DFT results

[r2SCAN+rVV10] hydroxylated α-Al2O3(0001), with 15.3 bridging OH per nm², after replacing 5.1 OH per nm² by Br, 1.37 nm² cell (remark: a rebuilt layer, which a real surface needn't reach): ⟨q_Bader⟩ before modification, surface Al sites taking up 1 added Br = 2.60 e, mean atoms-in-molecules (AIM) Bader charge after the modification for surface Al having 1 added Br in its coordination shell = 2.55 e, average initial length of the Al–O back bonds left unbroken by the modification, for surface Al atoms that bond to 1 added Br = 1.884 angstrom, mean bond distance from surface Al carrying 1 added Br to its back-bonded O neighbors, intact bonds, after modification = 1.823 angstrom
[r2SCAN+rVV10] Br-covered Al(110) at a coverage of 17.8 Br atoms/nm², starting from the clean surface, 0.90 nm² cell (remark: a rebuilt layer, which a real surface needn't reach): mean q_Bader(Al) before modification, lifted surface Al bonded to 5 added Br atoms = -0.07 e, average Bader charge after modification on lifted surface Al bonded to 5 added Br = 2.35 e
[r2SCAN+rVV10] (2×1)-reconstructed Si(100) carrying one H on every dimer atom and 1.7 adsorbed HCl/nm², 1.18 nm² cell (remark: a rebuilt layer, which a real surface needn't reach): ⟨q_Bader⟩ before modification, surface Si sites taking up 1 added Cl = 0.68 e, mean atoms-in-molecules (AIM) Bader charge after the modification for surface Si having 1 added Cl in its coordination shell = 0.65 e, initial mean bond distance to back-bonded Si neighbours, intact bonds, for surface Si that takes up 1 added Cl = 2.373 angstrom, avg. Si-Si back bond length, modified surface, intact bonds, surface Si with 1 added Cl = 2.378 angstrom
[r2SCAN+rVV10] SiO2(101) (α-cristobalite, 4.9 single silanols per nm² as prepared) after adsorption of HCl to a coverage of 1.2 per nm², 1.63 nm² cell: ⟨q_Bader⟩ before modification, surface O sites taking up 1 added H = -1.45 e, mean atoms-in-molecules (AIM) Bader charge after the modification for surface O having 1 added H in its coordination shell = -1.34 e
[r2SCAN+rVV10] fluorinated monoclinic HfO2(001), with 7.6 bridging F per nm², after replacing 0.9 O per nm² by 2 F each, 1.05 nm² cell (remark: a rebuilt layer, which a real surface needn't reach; the starting surface has a lower form): ⟨q_Bader⟩ before modification, surface Hf sites taking up 1 added F = 2.73 e, mean atoms-in-molecules (AIM) Bader charge after the modification for surface Hf having 1 added F in its coordination shell = 2.79 e, average intact back-bond distance to F and O prior to modification, for surface Hf subsequently coordinated by 1 added F = 2.125 angstrom, average length of intact back bonds to F and O after modification, for surface Hf bonded to 1 added F = 2.122 angstrom
[r2SCAN+rVV10] H-adsorbed β-Ga2O3(010) (rearranged, initially bare, 2.9 atoms/nm²), 1.37 nm² cell (remark: a rebuilt layer, which a real surface needn't reach): ⟨q_Bader⟩ before modification, surface Ga sites taking up 1 added H = 1.95 e, mean atoms-in-molecules (AIM) Bader charge after the modification for surface Ga having 1 added H in its coordination shell = 1.65 e, average initial length of the Ga–O back bonds left unbroken by the modification, for surface Ga atoms that bond to 1 added H = 2.003 angstrom, mean bond distance from surface Ga carrying 1 added H to its back-bonded O neighbors, intact bonds, after modification = 1.904 angstrom
[r2SCAN+rVV10] H/Ge(100), coverage 12.5 H nm⁻², adsorbed on the clean p(2×2) buckled-dimer reconstruction, 1.28 nm² cell (remark: a rebuilt layer, which a real surface needn't reach): ⟨q_Bader⟩ before modification, surface Ge sites taking up 1 added H = 0.01 e, mean atoms-in-molecules (AIM) Bader charge after the modification for surface Ge having 1 added H in its coordination shell = 0.30 e, initial mean bond distance to back-bonded Ge neighbours, intact bonds, for surface Ge that takes up 1 added H = 2.483 angstrom, avg. Ge-Ge back bond length, modified surface, intact bonds, surface Ge with 1 added H = 2.446 angstrom
[r2SCAN+rVV10] F-covered GaN(10-10) at a coverage of 12.2 F atoms/nm², starting from the clean surface, 0.99 nm² cell (remark: a rebuilt layer, which a real surface needn't reach): ⟨q_Bader⟩ before modification, surface Ga sites taking up 1 added F = 1.66 e, mean atoms-in-molecules (AIM) Bader charge after the modification for surface Ga having 1 added F in its coordination shell = 1.75 e, average initial length of the Ga–N back bonds left unbroken by the modification, for surface Ga atoms that bond to 1 added F = 1.931 angstrom, mean bond distance from surface Ga carrying 1 added F to its back-bonded N neighbors, intact bonds, after modification = 1.899 angstrom
[r2SCAN+rVV10] O/diamond(100), coverage 7.9 O nm⁻², adsorbed on the clean 2×1 reconstruction with symmetric dimers, 1.01 nm² cell (remark: a rebuilt layer, which a real surface needn't reach; r2SCAN+rVV10's magnetism here may be an artefact): ⟨q_Bader⟩ before modification, surface C sites taking up 2 added O = -0.04 e, mean atoms-in-molecules (AIM) Bader charge after the modification for surface C having 2 added O in its coordination shell = 0.83 e, initial mean bond distance to back-bonded C neighbours, intact bonds, for surface C that takes up 2 added O = 1.506 angstrom, avg. C-C back bond length, modified surface, intact bonds, surface C with 2 added O = 1.523 angstrom
[r2SCAN+rVV10] AlN(0001) surface precovered with 3/4 ML NH2 and 1/4 ML NH3 atop Al, with 1.0 HF per nm² then adsorbed, 1.00 nm² cell (remark: the polar slab has an unscreened field): ⟨q_Bader⟩ before modification, surface N sites taking up 1 added H = -1.53 e, mean atoms-in-molecules (AIM) Bader charge after the modification for surface N having 1 added H in its coordination shell = -1.46 e
[r2SCAN+rVV10] a rearranged form of amorphous Ta2O5 with OH, after adsorbing 1.6 HF per nm², 1.27 nm² cell (remark: one patch of a glass that a learned potential made): ⟨q_Bader⟩ before modification, surface Ta sites taking up 1 added F = 3.03 e, mean atoms-in-molecules (AIM) Bader charge after the modification for surface Ta having 1 added F in its coordination shell = 3.11 e, average initial length of the Ta–O back bonds left unbroken by the modification, for surface Ta atoms that bond to 1 added F = 1.971 angstrom, mean bond distance from surface Ta carrying 1 added F to its back-bonded O neighbors, intact bonds, after modification = 1.991 angstrom
[r2SCAN+rVV10] rearranged hydroxylated (OH-terminated) hexagonal La2O3(0001) surface at an adsorbed HF coverage of 6.7 nm⁻², 1.20 nm² cell (remark: a rebuilt layer, which a real surface needn't reach): mean q_Bader(La) before modification, lifted surface La bonded to 3 added F atoms = 2.13 e, average Bader charge after modification on lifted surface La bonded to 3 added F = 2.27 e, average length of the intact La–O back bonds before surface modification (lifted surface La bonded to 3 added F) = 2.426 angstrom, d_avg of uncleaved lanthanum–oxygen back bonds once the surface is modified (lifted surface La carrying 3 added F) = 2.508 angstrom
[r2SCAN+rVV10] S-covered Ni(111) at a coverage of 19.2 S atoms/nm², starting from the clean surface, 0.62 nm² cell (remark: a rebuilt layer, which a real surface needn't reach; its electronic state is in doubt): ⟨q_Bader⟩ before modification, surface Ni sites taking up 1 added S = 0.05 e, mean atoms-in-molecules (AIM) Bader charge after the modification for surface Ni having 1 added S in its coordination shell = 0.08 e, initial mean bond distance to back-bonded Ni neighbours, intact bonds, for surface Ni that takes up 1 added S = 2.451 angstrom, avg. Ni-Ni back bond length, modified surface, intact bonds, surface Ni with 1 added S = 2.453 angstrom
[r2SCAN+rVV10] β-Si3N4(0001) (initially 6.0 F/nm² + 6.0 NH/nm²) after 4.0 (N → 3 F) exchanges per nm², 1.50 nm² cell (remark: a rebuilt layer, which a real surface needn't reach): mean q_Bader(Si) before modification, lifted surface Si bonded to 1 added F atoms = 3.27 e, average Bader charge after modification on lifted surface Si bonded to 1 added F = 3.31 e, average length of the intact Si–N back bonds before surface modification (lifted surface Si bonded to 1 added F) = 1.715 angstrom, d_avg of uncleaved silicon–nitrogen back bonds once the surface is modified (lifted surface Si carrying 1 added F) = 1.700 angstrom
[r2SCAN+rVV10] Cl-covered TiN(100) at a coverage of 1.4 Cl atoms/nm², starting from the clean surface, 0.71 nm² cell: ⟨q_Bader⟩ before modification, surface Ti sites taking up 1 added Cl = 1.84 e, mean atoms-in-molecules (AIM) Bader charge after the modification for surface Ti having 1 added Cl in its coordination shell = 1.96 e, average initial length of the Ti–N back bonds left unbroken by the modification, for surface Ti atoms that bond to 1 added Cl = 2.092 angstrom, mean bond distance from surface Ti carrying 1 added Cl to its back-bonded N neighbors, intact bonds, after modification = 2.145 angstrom
[r2SCAN+rVV10] N-covered Mo(100) at a coverage of 10.1 N atoms/nm², starting from the clean surface, 0.79 nm² cell (remark: a rebuilt layer, which a real surface needn't reach; r2SCAN+rVV10's magnetism here may be an artefact): ⟨q_Bader⟩ before modification, surface Mo sites taking up 1 added N = 0.05 e, mean atoms-in-molecules (AIM) Bader charge after the modification for surface Mo having 1 added N in its coordination shell = 0.34 e, initial mean bond distance to back-bonded Mo neighbours, intact bonds, for surface Mo that takes up 1 added N = 2.695 angstrom, avg. Mo-Mo back bond length, modified surface, intact bonds, surface Mo with 1 added N = 2.774 angstrom